interstitial H in amorphous In-Al-Zn oxide (In:Al:Zn = 3:1:2), mean over 3 sites with 2 Zn around the site
functional: HSE06 hybrid DFT
remark: a learned potential made the glass; not checked against measurements; in r2SCAN it would probably ionise first at some sites
lowest single-hop barrier (charge -1, H moves among the metals): 0.99 eV

zinc telluride, Sb dopant on a Te site, [defect] = 1×10²⁰ cm⁻³, q = -1, ignoring scattering from mobile carriers
functional: HSE06 (partly with r2SCAN force constants) + T-matrix and Boltzmann transport
remark: the same calculation in r2SCAN missed its lab check on dopants that give free carriers; the defect's scattering is probably a little low; the change in the bonds probably reaches beyond the atoms calculated
lattice thermal conductivity at 200 K: 27.0 W/(m K)
lattice thermal conductivity at 400 K: 12.0 W/(m K)
lattice thermal conductivity at 600 K: 7.25 W/(m K)